The Ge–N complex ($\mathrm{Ge_{Si}}$–$\mathrm{N_{i}}$) in Si (charge +1, atom: Ge with 4 Si at 2.41 to 2.53 Å, part of the defect) was studied in PBEsol ΔSCF on r2SCAN geometries (remark: such values missed their lab check; one k-point can split like atoms by about 0.3 eV), where its Ge 2p core-level binding energy shift relative to substitutional Ge on the Si site in charge state 0 equals 0.39 eV.